First-principles data

At the DFT-HSE06 level, Cu in an interstitial position next to Al replacing Hf in monoclinic hafnium(IV) oxide (charge -1, spin 1/2, about C1 symmetry, nucleus: Hf with 7 O at 2.04 to 2.27 Å, 4.53 Å from the atom with the most spin) (remark: hardly checked against measurements for such a metal; this charge is never the stable one; the orbital term is left out, and may be large; the isotropic part lacks core polarization) shows a ¹⁷⁷Hf Fermi contact hyperfine interaction of 35.5 MHz and a dipolar ¹⁷⁷Hf hyperfine coupling constant T (A∥ = a_iso + 2T) of 0.97 MHz. At the binary-encounter-Bethe (BEB) theory on G0W0 levels//ωB97X-D3(BJ) level, gaseous CdBr2 (name: cadmium dibromide) (remark: not checked against measurements) shows an electron kinetic energy at the ionisation cross-section peak (E_peak) of 65 eV. At the DFT-r2SCAN level, an In atom (bonded to 5 O; 3.53 Å from the defect) at an O vacancy holding two H (charge 0; as two H on metals; the missing O was bonded to 4 In; nearest metals In at 2.2 Å, In at 2.2 Å, In at 2.2 Å, In at 2.4 Å and In at 3.7 Å) in non-crystalline In-Ga oxide of metal composition In:Ga = 3:1 (remark: not checked against measurements; a learned potential made the glass; with the core hole its sign may differ) shows a ΔEB(In 1s, initial state) with respect to the pristine-film In average of 0.37 eV and an initial-state ΔBE(In 1s) vs. the same atom without the defect of -0.02 eV. At the HISS level, an O vacancy near the interface of Si4O5N2 on Si(001) (4.7 Å into the amorphous Si4O5N2 from interface 1, at a site bonded to 2 Si) (remark: one site in one model; the defect moves or rebonds away from this site; its rebonding leaves an atom further out short of a bond; the same calculation in HSE06 missed its lab check) shows an ε(+1/0) − E_VBM, Si of 0.73 eV. At the LAK on r²SCAN geometries level, a Ga atom (bonded to 4 O at 1.82 to 1.89 Å) (the highest in coupling of 4 such) in Ga2O3 in the amorphous state (melt-quench model no. 8, without defects) (remark: such values missed their lab check; a learned potential made the glass) shows a gallium-71 quadrupolar coupling C_Q of 18.6 MHz. According to DFT-PBEsol, the band of the Si-O stretch of OH bonded to Si (mixed with the bend of OH bonded to Si; motion of the slab's own bonds; one mode per cell) at the reacting site before the step Hf-O-H* + Ti(OMe)4 → Hf-O-Ti(OMe)3* + MeOH (earlier: HfCl4 binds at O-H and loses Cl as HCl, then H2O replaces the grafted group's Cl with OH, releasing HCl (three times)) on α-cristobalite SiO2(101) surface with 4.9 single silanol groups per nm² (1.6 nm² supercell) (remark: such values missed their lab check in r2SCAN+rVV10) has a ν̃_harm of 940 cm⁻¹. According to RPBE on r²SCAN+rVV10 geometries, a tetragonal PbZr0.5Ti0.5O3(001) thin film (space group P4mm) with iridium (001) top and bottom electrodes shorted together (16 cation planes thick, ending in (Zr,Ti)O2 below and PbO above, ordered alloy, fcc Ir strained to fit the film, abrupt single-domain model, at the top electrode) (remark: the same calculation in r2SCAN+rVV10 missed its lab check; a band edge is near the Fermi level in r2SCAN+rVV10, so carriers may spill into the film; includes any change in the interface's bonding) has a change in the interfacial barrier EC − EF on ferroelectric switching (P away from minus toward the electrode) of 0.08 eV. At the DFT-r2SCAN level, an O atom (bonded to 3 Ga; 3.17 Å from the defect) at an O vacancy (charge 0; the missing O was bonded to 1 In and 2 Ga; nearest metals Ga at 1.3 Å, Ga at 1.4 Å, In at 2.6 Å, Ga at 3.3 Å and In at 3.7 Å) in non-crystalline In-Ga oxide of metal composition In:Ga = 1:5 (remark: such values missed their lab check; a learned potential made the glass) shows a ¹⁷O quadrupole coupling constant (C_Q) of 2.90 MHz and a quadrupole asymmetry parameter η of 0.86. At the TASK level, near-interface H interstitial in Al2O3/Ge(001) (2.2 Å into the Ge from interface 2, the lower (001) face of Ge against Al2O3, bonded to 1 O at charge +1, bonded to 1 Ge at charge -1) (remark: one site in one model; one charge is only metastable; its depth differs with its charge; the same calculation in HSE06 missed its lab check) shows an ε(+1/0) − E_VBM, Ge of 1.44 eV and an ε(+1/-1) − E_VBM, Ge of 0.89 eV. At the DFT-r2SCAN level, interstitial Ag in amorphous W64B20N16 (initially placed in the largest voids and relaxed, averaged over sites) (remark: this method missed its lab check; a learned potential made the glass; the glass settled further at some sites; other atoms move most in some hops; single hops understate the barrier to diffusion) shows a minimum migration energy for one hop of 2.34 eV and a saddle-point solution energy of the lowest-barrier hop vs. bulk Ag of 4.39 eV. At the DFT-HSE06 level, an Al monovacancy next to Sc replacing Al in w-aluminium nitride (charge -2, spin 1/2, about C1 symmetry, nucleus: Sc with 5 N at 1.93 to 2.72 Å, part of the defect, 4.36 Å from the atom with the most spin) (remark: transition-metal guests' couplings missed their lab check) shows a ⁴⁵Sc HFC principal component Aii (smallest by absolute value) of 0.07 MHz, a ⁴⁵Sc A-tensor principal component of intermediate magnitude of -0.40 MHz, a principal ⁴⁵Sc hyperfine coupling constant (largest in magnitude) of -0.93 MHz and a ⁴⁵Sc contact hyperfine coupling due to core spin polarization of -0.04 MHz. At the r²SCAN + T-matrix and Boltzmann transport level, P in an interstitial position in zinc-blende Ge0.5Si0.5 (ordered model, q = -1, n_def = 1×10²⁰ cm⁻³, without phonon-carrier scattering) (remark: this method missed its lab check on dopants that give free carriers; the real, disordered material conducts heat much less well) shows a lattice thermal conductivity reduction at 300 K of 77 % and an additional thermal resistivity at 300 K of 26 m K/kW. At the DFT-PBEsol level, gadolinium-doped HfO2 in the polar Pca2_1 phase, Gd on 6.25% of cation sites with compensating V_O on 1.56% of O sites (εxx = εyy = -1% referred to the polar phase's (111) plane, this phase's own lowest-energy orientation, one SQS realization, Hf30Gd2O63) (remark: not checked against measurements) shows an energy relative to the polar orthorhombic Pca2_1 film of 0.0 meV per formula unit. At the RPBE on rescaled r²SCAN geometries level, a free-standing (110) nanofilm (thickness 0.21 nm) of OsSi (osmium monosilicide) (No. 221) (conduction along [001] at 300 K, thickness of 1 atomic plane) (remark: not checked against measurements) shows a ballistic Landauer conductance per unit width at μ − EF = -0.2 eV of 4.12 G₀/nm, a ballistic Landauer conductance per unit width at μ − EF = -0.1 eV of 4.21 G₀/nm, a ballistic Landauer conductance per unit width at μ − EF = +0.1 eV of 4.41 G₀/nm and a ballistic Landauer conductance per unit width at μ − EF = +0.2 eV of 4.40 G₀/nm. According to r²SCAN ΔSCF on r²SCAN+rVV10 geometries, a surface Al atom (bonded to F and 3 O; 1.5 Å below the adsorbate-free surface's top heavy atom) beside reacted SiHCl3 (split into Cl2HSi (on O) and Cl (on Al)) on amorphous Al2O3 surface at a coverage of 7.2 F atoms per nm² (coverage 0.90 × 10¹⁴ cm⁻²) (remark: its lab check passed, but had no case like this; one small patch, and a learned potential made the glass; the surface is metastable, as it has a lower form; other products may be lower) has an EB(Al 2p3/2) − EB(substrate Al 2p3/2) of -0.17 eV, an initial-state Al 2p3/2 chemical shift referenced to the substrate signal of -0.56 eV and a ΔBE_final(Al 2p3/2) vs. substrate peak of 0.39 eV. At the LAK on r²SCAN geometries level, an In atom (bonded to 6 O; to 5 O without the defect; 2.82 Å from the defect) at interstitial H (charge +1; as a hydroxyl; nearest metals In at 2.6 Å, In at 2.6 Å, In at 2.6 Å, In at 2.7 Å and In at 2.8 Å) in In2O3 in the amorphous state (remark: such values missed their lab check, which had only other elements; a learned potential made the glass) shows a ¹¹⁵In nuclear quadrupole coupling constant (C_Q) of 203 MHz. At the rev-vdW-DF2 with HSE06 band edges level, Re replacing Zr in ordered Hf0.5Zr0.5O2 (No. 65) (using elemental reference phases for the atomic chemical potentials) (remark: not checked against measurements) shows a formation energy ΔEf with the Fermi level at the center of the bandgap of 7.05 eV and a stable charge state q at midgap EF of 1 e. According to transition-state theory on r²SCAN+rVV10, the reaction Si-Si + HCl → Si-Cl + H-Si of one molecule with one Si-Si bond in Si52N56H16 model of Si-rich a-SiN:H with 13% hydrogen content (one 2.43 Å Si–Si bond picked for a low transition state, attacked Si bonded to 3 N and 1 Si, leaving Si bonded to 1 H, 2 N and 1 Si at 106°, 110° and 117° to the bond) (remark: not checked against measurements; the glass is a bond-switching model; the highest of 2 saddles; the attacked bond doesn't fully break; a higher saddle may lie on the way; no tunnelling or back reaction) has a log10 of the pre-exponential factor in s⁻¹ at 900 °C, including the zero-point contribution of 13.0. At the RPBE//rev-vdW-DF2 level, SiH2Cl adsorbed on (112)-oriented, Si-terminated tetragonal MoSi2 after prior adsorption of 8.1 Cl atoms/nm² (1.24 nm² surface supercell) (remark: the same calculation in rev-vdW-DF2 missed its lab check on clean surfaces; the surface itself rearranges; the layer rearranges into a higher form than its reference, and a lower one may exist; the layer has a lower arrangement that the search missed; may include a further rebuilding of the surface) shows a formation energy taking SiH4(g), HCl(g) and H2(g) as reference states of 0.66 eV. At the DFT-r2SCAN level, InGaZnO4 (R3m) with [Br_O] = 7.7×10²⁰ cm⁻³ (1.56% of all O sites) (crystal with Ga and Zn in separate layers, periodic array of neutral dopants, site beside 1 Ga and 3 Zn, at the undoped r2SCAN lattice) (remark: not checked against measurements) shows an average relative change in lattice parameter for an unconstrained cell of 0.482 %, a Δc/c upon cell relaxation of 0.989 %, a lattice strain ε⊥c for an unconstrained cell of 0.228 %, a dopant lattice expansion coefficient β = (Δa/a)/N of 6.28 Å³ and a computed lattice-strain component of ΔEg upon doping of -0.069 eV. According to rev-vdW-DF2, the reaction CH3OH* → CH3O* + H* on Rh(211) precovered with 1.7 (Cp) per nm² (1.78 nm² cell) (remark: not checked against measurements; the search may have missed a lower arrangement of the layer) has a surface reaction energy ΔE, each adsorbate in its own cell of -0.61 eV. According to RPBE + transition-state theory with a kT/h prefactor, V_O near the a-HfO2/a-SiO2 interface, model 2 (2.6 Å into the amorphous HfO2 from interface 1, total charge 0, reaction: the O vacancy + H2 → 2 H on its cations) (remark: one path at one site in one model; the products have a lower arrangement; not checked against measurements) has a zero-point-corrected log10 of the reverse reaction rate in s⁻¹ at 125 °C of -16.7 and a zero-point-corrected log10 of the reverse reaction rate in s⁻¹ at 400 °C of -4.4. At the TASK on r²SCAN geometries level, ZnSe (F-43m) with Li on 1.56% of the Zn sites (3.4×10²⁰ cm⁻³) (periodic array of neutral dopants, at the undoped r2SCAN lattice, no spin-orbit coupling) (remark: not checked against measurements) shows a VBM position above EF of 0.089 eV and an energy difference between the conduction band edge and the Fermi level (Ec − EF) of 2.912 eV. According to r²SCAN-D4//ωB97X-D3(BJ), the gas-phase conversion of SiF3I to SiF2I2 via protonolysis by HI with release of HF has a ΔH of reaction at 298 K of 78.8 kJ/mol.